First-principles data

crystal; symmetry; case; theory; remark; result
reaction GeH2(CF3)(g) + e⁻ → GeH(CF3)⁻(g) + H(g); -; -; r²SCAN-D4//ωB97X-D3(BJ); not checked against measurements; thermochemical threshold E_th(0 K) 0.57 eV
Si; -; pair made of an interstitial oxygen atom and an interstitial lithium atom, charge state +1, Cs symmetry; RPBE at r²SCAN's lattice; -; "average O–Si bond length (2 bonds of the defect O, 64-site supercell, single k-point) 1.660 Å; Li-O bond distance at the defect in the 64-site cell with one k-point 1.870 Å"
α-cristobalite SiO2(101) with 4.9 single silanols per nm²; -; "reaction Ta-O-H* + HfCl4 → Ta-O-HfCl3* + HCl (next cycle's ligand exchange; following O-H* + TaCl5 → O-TaCl4* + HCl and then O-TaCl4* + H2O → O-TaCl3(OH)* + HCl and then O-TaCl3(OH)* + H2O → O-TaCl2(OH)2* + HCl and then O-TaCl2(OH)2* + H2O → O-TaCl(OH)3* + HCl and then O-TaCl(OH)3* + H2O → O-Ta(OH)4* + HCl; the grafted Ta is bonded to one O and one OH of the surface), 1.63 nm² cell"; transition-state theory on rev-vdW-DF2//r²SCAN+rVV10; "r2SCAN+rVV10 missed its lab check on barriers; a higher saddle may lie on the way; the products lie above the transition state"; "log₁₀ of the first-order rate constant for reaction from the adsorbed state, in s⁻¹, at 100 °C 1.1; log₁₀ of the first-order rate constant for reaction from the adsorbed state, in s⁻¹, at 200 °C 3.6; log₁₀ of the first-order rate constant for reaction from the adsorbed state, in s⁻¹, at 300 °C 5.2; log₁₀ of the first-order rate constant for reaction from the adsorbed state, in s⁻¹, at 400 °C 6.3"
O at the Σ27 (115)[1-10] symmetric tilt grain boundary in fcc Cu; -; interstitial solute, N/A = 3.01 nm⁻²; r²SCAN + Landauer transport; "this method missed its lab check on pure metals' clean boundaries; may depend on the cell's size; may not be converged"; "solute-induced increase in specific grain boundary resistance 0.239 fΩ m²; area-normalized resistance 0.360 fΩ m²; average probability of electron reflection 28.9 %; Landauer–Büttiker conductance per unit area 0.8024 ×10¹⁵ S/m²"
P42/nmc Hf0.5Zr0.5O2 containing 3.12 cation% La, 3.12 cation% Ga and compensating vacancies on 1.56% of O sites; -; fully relaxed, single Hf15Zr15LaGaO63 SQS; r2SCAN meta-GGA; "not checked against measurements; the tetragonal cell is distorted, and is tetragonal only on average; the cell is held, and may deform if free"; mean high-frequency relative permittivity 4.82
alpha-AlF3; -; aluminum-site zinc, at the chemical-potential limit giving the lowest formation energy, Δμ(Zn) = -5.62 eV, Δμ(Al) = -12.23 eV (elemental references); r²SCAN with HSE06 band edges; not checked against measurements; "formation energy E_f of the defect with charge -1 for a Fermi level at the top of the valence band 4.55 eV; defect formation energy E^f for a mid-gap Fermi level -0.70 eV"
beta-Si3N4; P63/m; Ti on Si's site next to interstitial H, charge 0, Cs symmetry, local vibrational mode: the highest of 3, mainly a stretch of N-H; r2SCAN meta-GGA; -; "v = 0 → 1 transition wavenumber in this mode's one-dimensional anharmonic potential 3161 cm-1; first-overtone band position including anharmonicity 6174 cm-1; anharmonic fundamental frequency with H replaced by D 2335 cm-1; ν(H)/ν(D) (anharmonic) 1.354; relative frequency shift due to anharmonicity Δν_anh/ν_harm -4.4 %"
the reaction CHCO* → CH* + CO* on Ru(0001); -; -; r²SCAN+rVV10//rev-vdW-DF2; not checked against measurements; energy change of the surface reaction, each species adsorbed on its own -0.95 eV
hydroxylated (-111) face of monoclinic-phase HfO2 bearing 2.3 terminal and 2.3 bridging OH groups per square nanometer; -; "C atom (in C8H11O2Si; bonded to 2 C and Si) of the adsorbed product of the step O-H* + SiPh(OMe)3 → O-SiPh(OMe)2* + MeOH, θ = 0.76 nm⁻²"; PBEsol ΔSCF on r²SCAN+rVV10 geometries; "not checked against measurements; the product may have lower forms"; core-level C 1s binding-energy shift (relative to C bonded to 2 C and Si in gaseous SiPh(OMe)3) -0.92 eV
Ge-doped t-Hf0.5Zr0.5O2 (P42/nmc) with 3.12% cation substitution and 1.56% of O sites vacant, the vacancies left uncompensated; -; fully relaxed, single Zr16Hf15GeO63 SQS; r²SCAN+rVV10; "not checked against measurements; the tetragonal cell is distorted, and is tetragonal only on average; the atoms moved further after the cell was relaxed, which leaves some stress"; mean high-frequency relative permittivity 4.97
the reaction HBr* → Br* + H* on Mo(110) precovered with 8.0 N per nm²; -; 1.12 nm² cell; harmonic transition-state theory on optB88-vdW//rev-vdW-DF2; "the same calculation in rev-vdW-DF2 missed its lab check on clean surfaces' barriers; the layer rearranges into a higher form than its reference, and a lower one may exist; the barrier may be far too high, as the top wasn't joined to the reactant; any barrier to entering the layer is left out; no saddle, as the path falls straight to the products"; log₁₀ of the reaction probability per gas-surface collision at 300 °C, without blocking by the layer -3.1
HfSiO4; I4_1/amd; pair made of an interstitial hydrogen atom and hafnium-site titanium, charge +1, C1 symmetry, local vibrational mode: the 3rd highest of 4, a bend or wag of H across its bond to O, in a phonon gap; PBEsol at r²SCAN's lattice; its lab check passed, but had no case like this; harmonic frequency ω 789 cm-1
GaN; -; pair made of a nitrogen self-interstitial and gallium-site aluminum, charge 0, spin 1/2, about C1 symmetry, nucleus: Ga with 4 N at 1.91 to 1.95 Å, 5.38 Å from the atom with the most spin; DD-PBE0 on HSE06 geometries; -; "⁶⁹Ga quadrupolar coupling constant C_Q 6.35 MHz; Voronoi spin population of the atom 0.002 electrons"
In-Ga-Zn oxide (amorphous, 10:1:1 metal atomic ratio); -; O atom (bonded to 3 In at 2.04 to 2.15 Å), pristine, quenched model 2; r2SCAN meta-GGA; "such values missed their lab check; a learned potential made the glass"; "C_Q(¹⁷O) 3.71 MHz; quadrupolar asymmetry parameter η_Q 0.75"
TS2 for cleavage of the In–P bond of the InP model cluster InCl2(H2O)-PH2 by H3PO4 in water; -; "3 further explicit waters, etchant at 1 mol/L, a path on which the metal first binds the new group; at this point: 2 H transfers"; B3LYP-D4/C-PCM; -; "d(In–P) for the bond to the leaving group 2.516 Å; unsigned wavenumber of the imaginary mode 1037 cm-1"
unsupported orthorhombic SnO2(001) film (α-PbO2 type, Pbcn, 7 cation layers); -; clean slab, indexed to a 4.7 × 5.7 × 5.2 Å bulk cell; r²SCAN+rVV10; this method missed its lab check; "Δd_1,2/d_bulk (cation layers counted from the surface, average of both surfaces) -0.4 %; Δd_2,3/d_bulk (cation layers counted from the surface, average of both surfaces) 0.3 %; Δd_3,4/d_bulk (cation layers counted from the surface, average of both surfaces) -0.1 %"
the aqueous conversion of [Ce(C2H3O2)(OH)(H2O)5]⁺ (dodecahedral, doublet, ligand bound by 2 carboxyl O) to [Ce(C2H3O2)(OH)(H2O)6]⁺ (capped square antiprismatic, doublet, ligand bound by 2 carboxyl O); -; "balanced by liquid water; ligand, in any protonation state: acetate"; ωB97M-V/SMD//B3LYP-D4 with 12 explicit outer waters and a learned potential's vibrations; "not checked against measurements; unsure by about 10 kJ/mol"; standard-state Gibbs free energy change (25 °C) 1.0 kJ/mol
rutile GeO2; P42/mnm; As migration by the interstitial mechanism, path: the lowest for long-range travel along one line, charge +3; DFT (PBEsol); not checked against measurements; diffusion barrier 1.41 eV
CuAu-I Ga0.5Al0.5As; -; aluminum-site hafnium, alloy with an ordered atomic arrangement; DD-RSH-CAM; this method missed its lab check on levels; "zero-phonon line for hole capture in charge state 0 1.50 eV; relaxation energy for hole capture in charge state 0 0.09 eV; emission peak energy for radiative hole capture in charge state 0 1.41 eV; PL band width W(300 K) for hole capture by the 0 state 0.16 eV"
the aqueous cleavage of the Si-O bond of SiH2(OSiH3)-OSiH3 (a cluster model of hydrogen silsesquioxane) by OH⁻; -; 3 further explicit waters, etchant at 1 mol/L, associative path; r²SCAN-D4/SMD//B3LYP-D4; this method missed its lab check; "Gibbs free energy barrier at 25 °C (largest rise from the reactants or any preceding minimum) 36.5 kJ/mol; log10 of the pseudo-first-order Eyring rate constant per bond in s⁻¹ at 25 °C and 1 mol/L etchant 6.4"
the gas-phase reaction ScCl2(OtBu) → ScCl2 + OtBu; -; -; a collision-limit estimate on CCSD(T)//PBE0-D3(BJ); not checked against measurements; "upper-limit estimate of log10(k_∞ / s⁻¹) at T = 200 °C -38.8; upper-limit estimate of log10(k_∞ / s⁻¹) at T = 300 °C -28.8; upper-limit estimate of log10(k_∞ / s⁻¹) at T = 400 °C -21.8"
InGaZnO4 (amorphous); -; "O atom (bonded to 1 In, 1 Ga and 2 Zn; 2.99 Å from the defect) at an O vacancy holding two H (charge +2; as one H on metal and a hydroxyl; the missing O was bonded to 3 In and 1 Zn; nearest metals Zn at 1.7 Å, In at 2.2 Å, In at 2.3 Å, In at 2.5 Å and Zn at 3.0 Å)"; LAK on r²SCAN geometries; "such values missed their lab check; a learned potential made the glass"; C_Q(¹⁷O) 3.65 MHz
Hf substituting for Zr at the 180° domain wall on (100) in ferroelectric orthorhombic (Pca2_1) ZrO2; -; defect of charge 0 at (0, 0, 0) in paraelectric parent coordinates, one per 51 Å² of wall, tetragonal pattern unreversed, polar layers unshifted; HSE06 on r²SCAN+rVV10 geometries; not checked against measurements; absolute energy difference between the two domains 0.000 eV
gaseous HfI(NMe2)3; -; name: tris(dimethylamido)iodohafnium; binary-encounter-Bethe (BEB) theory on Hartree-Fock orbitals with an ωB97M-V threshold; "not checked against measurements; Hartree-Fock's electronic state may differ from DFT's"; "electron-impact total ionization cross section (TICS) at 70 eV 32.4 Å²; electron-impact total ionization cross section (TICS) at 100 eV 31.3 Å²; electron-impact total ionization cross section (TICS) at 200 eV 24.5 Å²; electron-impact total ionization cross section (TICS) at 500 eV 14.3 Å²; electron-impact total ionization cross section (TICS) at 1000 eV 8.62 Å²"